First-principles data

With r²SCAN, we obtain for Ag2Zn3Al2 (C2/m) a resistivity times mean free path along worst axis of 15.5 ×10⁻¹⁶ Ω m².